Computed values

Within r2SCAN+rVV10, ordered Hf$_{0.5}$Zr$_{0.5}$S$_{3}$ (Pm, No. 6) is found to have an energy of exfoliation of 20.7 meV/Å², an exfoliation energy per atom of 48 meV/atom and a ΔV$_{vac}$ across the monolayer of 0.09 eV.

A random alloy of CuGaTe1.25Se0.75 (I-42d) was studied in r2SCAN+rVV10, where its average volume per atom equals 24.8 Å^3/atom.

Within r²SCAN, the (010) face of Ti$_{3}$InN (Cmmm, No. 65) (top layer 2 In, then 2 Ti) is found to have an E$_{vac}$ − E$_{F}$ of 4.30 eV.

Within r2SCAN with HSE06 band edges, V$_{F}$ in fluoborite (Mg$_{3}$(BO$_{3}$)F$_{3}$) is found to have a donor level (0/+1) above E$_{v}$ of 5.11 eV, a donor ionization energy (0/+1) of 2.48 eV, an acceptor ionization energy (-1/0) of 6.55 eV and an acceptor level (-1/0) below E$_{c}$ of 1.04 eV.

The (001) face of Ca$_{2}$Mg$_{2}$In$_{2}$N (I4$_{1}$/amd, No. 141) (top layer Mg, then In) was studied in r²SCAN, where its E$_{vac}$ − E$_{F}$ equals 3.88 eV.

As$_{Al}$ in ordered AlSb$_{0.5}$As$_{0.5}$ (I$\bar{4}$2d, No. 122) was studied in r2SCAN+rVV10 with HSE06 band edges, where its emission FWHM at 300 K for electron capture in charge state +1 equals 0.22 eV.

Cu in dilute solid solution in fluorite-type PtSn$_{2}$ was studied in r²SCAN (remark: it replaces Sn; with a chemical potential of -0.07 eV for the replaced atom), where its enthalpy of solution from the pure element equals 0.12 eV.

A self-trapped electron in Ca3AsN (Pnma) was studied in r²SCAN (remark: no self-trapped carrier was found), where its polaron self-trapping energy equals 0.00 eV.